Computed values

## Ga3AlP4 [#215], Sc incorporated on the Al sublattice, chemically ordered alloy
DD-RSH-CAM results
shortest Sc–P separation, defect charge 0: 2.51 Å
magnitude of the Sc displacement from its lattice site for defect charge 0: 0.01 Å

## B3 AlP, Sc incorporated on the Al sublattice
DD-RSH-CAM results
shortest Sc–P separation, defect charge 0: 2.49 Å
magnitude of the Sc displacement from its lattice site for defect charge 0: 0.08 Å